Relaxed structures from a DFT study of the aqueous cleavage of the Si-O bond of Si(OH)2F-OSi(OH)3 (a cluster model of SiO2) by water; 6 further explicit waters

They can include metastable forms and fragments. Learned potentials proposed many of the starting structures.

The reactants' complex (1 F, 19 H, 13 O and 2 Si atoms, singlet), relaxed in B3LYP-D4 in a continuum of water:
35
pbc="F F F"
O -1.107 -1.837 -1.516
Si -1.964 -1.289 -0.237
O -1.611 -2.162 1.078
O -3.542 -1.457 -0.637
O -1.621 0.285 0.044
Si -1.01 1.715 -0.393
O -0.037 2.303 0.762
O -0.351 1.687 -1.872
F -2.259 2.723 -0.476
O 2.495 1.629 0.649
O 1.638 -1.75 -1.308
O -0.521 1.405 3.363
O -1.304 -0.253 -3.65
O 0.105 -1.168 2.853
O 2.114 0.878 -2.015
O 2.365 -0.956 1.262
H 0.663 -1.873 -1.398
H -0.972 -1.805 1.756
H -4.218 -1.156 -0.011
H 0.949 2.097 0.741
H 0.618 1.395 -1.969
H -2.21 -0.09 -3.955
H 3.155 2.114 1.168
H 2.1 -1.317 0.386
H 2.045 -2.525 -1.724
H -1.456 1.537 3.581
H 2.515 0.678 0.965
H -1.045 0.559 -3.16
H -1.22 -1.334 -2.373
H -0.152 -0.24 3.107
H 0.187 -1.662 3.683
H 2.02 -0.091 -1.851
H 2.459 1.23 -1.166
H 1.578 -1.073 1.842
H -0.408 1.803 2.47

The products' complex (1 F, 19 H, 13 O and 2 Si atoms, singlet), relaxed in B3LYP-D4 in a continuum of water:
35
pbc="F F F"
O -2.53 -0.624 1.664
Si -1.995 -0.032 0.258
O -3.245 0.264 -0.771
O -1.279 1.419 0.535
O -0.999 -1.065 -0.534
Si 1.005 1.129 -2.292
O 0.346 -0.28 -2.765
O -0.119 2.228 -1.868
F 1.813 1.63 -3.588
O 1.434 1.44 1.385
O 3.159 -1.569 -0.735
O 0.991 -2.378 0.633
O -1.042 -0.446 3.843
O -2.562 2.089 -2.834
O 1.459 -0.894 2.848
O 2.097 0.989 -1.105
H -1.968 -0.55 2.491
H -3.729 -0.487 -1.148
H -0.903 1.875 -0.252
H -0.208 -0.706 -2.065
H -1.005 2.227 -2.345
H 1.571 0.633 1.936
H 0.46 1.503 1.305
H 1.801 -2.187 0.083
H 3.304 -1.983 -1.6
H 0.906 -3.343 0.67
H -0.289 -1.575 -0.049
H -0.106 -0.597 3.562
H -1.057 0.455 4.2
H -2.914 1.436 -2.189
H -2.639 1.657 -3.699
H 2.189 -1.23 3.39
H 1.333 -1.546 2.112
H 1.853 1.172 -0.139
H 2.867 -0.651 -0.936

An intermediate (1 F, 19 H, 13 O and 2 Si atoms, singlet), relaxed in B3LYP-D4 in a continuum of water:
35
pbc="F F F"
O -1.825 -1.356 -1.711
Si -0.92 -0.004 -1.663
O -0.57 0.475 -3.182
O -1.814 1.166 -0.924
O 0.439 -0.275 -0.83
Si 1.923 0.022 -0.21
O 1.159 1.095 1.181
O 2.778 1.357 -0.694
F 2.728 -0.911 -1.398
O 1.803 -0.573 -3.978
O -0.519 0.034 2.844
O 2.397 -0.999 1.022
O -2.233 -2.358 0.75
O 0.253 -2.501 2.056
O -2.898 0.273 1.463
O -0.256 3.154 0.143
H -1.991 -1.8 -0.833
H 0.278 0.124 -3.561
H -1.321 1.961 -0.607
H 0.674 1.895 0.846
H 2.697 2.156 -0.155
H 2.38 0.045 -4.452
H 2.238 -0.714 -3.112
H 0.516 0.649 1.838
H -1.406 0.169 2.436
H 2.992 -1.705 0.727
H 0.554 -3.229 2.62
H -1.357 -2.473 1.18
H -2.584 -1.522 1.127
H -0.342 -0.928 2.742
H 1.065 -2.08 1.694
H -2.645 0.679 0.601
H -3.73 0.69 1.732
H 0.225 3.736 -0.469
H -0.687 3.747 0.779

An intermediate (1 F, 19 H, 13 O and 2 Si atoms, singlet), relaxed in B3LYP-D4 in a continuum of water:
35
pbc="F F F"
O -0.591 -1.047 2.823
Si -0.863 -0.179 1.449
O -2.095 -0.833 0.576
O -1.364 1.349 1.808
O 0.489 -0.147 0.606
Si 2.145 -0.546 0.491
O 2.291 0.494 -0.844
O 1.755 -2.171 0.234
F 3.836 -0.943 0.325
O -3.22 0.592 -1.582
O -1.011 -0.661 -2.913
O 0.329 1.419 -2.158
O -0.645 -2.558 -1.002
O 0.97 2.224 2.933
O -1.479 2.567 -0.757
O 2.454 0.075 2.03
H -1.33 -1.178 3.435
H -1.778 -1.571 0
H -0.647 1.834 2.294
H 3.166 0.528 -1.255
H 2.517 -2.743 0.06
H -2.994 0.111 -0.756
H -2.221 2.009 -1.098
H -2.609 0.188 -2.231
H -0.848 -0.998 -3.807
H -0.166 0.594 -2.498
H 1.126 1.076 -1.601
H -0.803 -3.495 -1.188
H -0.845 -1.416 -2.291
H 0.988 2.211 3.901
H 1.553 1.474 2.656
H -1.411 2.296 0.186
H -0.336 1.918 -1.544
H 3.384 0.03 2.296
H 0.251 -2.502 -0.579

An intermediate (1 F, 19 H, 13 O and 2 Si atoms, singlet), relaxed in B3LYP-D4 in a continuum of water:
35
pbc="F F F"
O -0.688 2.039 -0.689
Si 0.195 1.507 0.572
O 1.5 2.47 0.735
O -0.717 1.512 1.913
O 0.692 -0.055 0.24
Si 2.046 -1.19 1.142
O 2.273 0.15 2.101
O 0.734 -2.181 1.456
F 3.131 -2.167 1.977
O -1.608 -1.013 2.257
O -0.019 0.858 -2.99
O -3.014 -1.079 -0.15
O 2.643 0.491 -2.312
O 2.838 -1.325 -0.287
O -0.741 -1.297 -1.497
O -3.431 1.598 -0.705
H -0.437 1.753 -1.608
H 2.165 2.09 1.338
H -1.127 0.64 2.155
H 2.933 0.044 2.801
H 0.964 -2.993 1.933
H -0.784 -1.515 2.037
H -1.918 -1.357 3.108
H -0.389 -0.008 -2.698
H -0.398 1.051 -3.861
H -2.625 -1.086 0.754
H -3.245 -0.134 -0.315
H 2.961 1.339 -1.967
H 1.728 0.674 -2.624
H -0.501 -2.224 -1.646
H 2.661 -0.667 -1.003
H 0.153 -0.583 -0.453
H -1.644 -1.297 -1.054
H -3.854 2.102 0.007
H -2.48 1.851 -0.667
